DFT results

Within HSE06 hybrid DFT, Mg2Zr2Hg (I4/mmm, no. 139) is found to have a computed band gap Eg of 0.0 eV. BaCaTe2 (R3m, no. 160) (on the lattice of BaSrTe2) was studied in GLLB-SC, where its computed band gap Eg equals 3.5 eV. LaPtP (I41md) was studied in r2SCAN meta-GGA, where its computed band gap Eg equals 0.0 eV. K2PdS2 (Cmc21) was studied in AM05, where its computed band gap Eg equals 1.1 eV. ZrPdTe4 (P-3m1) was studied in PBEsol+SOC, where its computed band gap Eg equals 0.0 eV. Al3PAs2 (I-4m2, no. 119) (+1.6% biaxial strain in the (110) plane) was studied in GGA-PBEsol, where its computed band gap Eg equals 1.2 eV. Within DD-r2SCANH, CCl2F2 (Fdd2, no. 43) is found to have a computed band gap Eg of 10.3 eV. KScSe2 (P-3m1) was studied in HSE06 hybrid DFT, where its computed band gap Eg equals 2.4 eV.